{"compound": "Ba₂CuO₃", "space_group": "Immm", "system": "partner: Au(111)", "method": "a learned potential, on a structure that it relaxed and DFT didn't", "work of adhesion to Au(111) from a machine-learning potential (structure relaxed with the potential, not with DFT) [J/m2]": 0.83}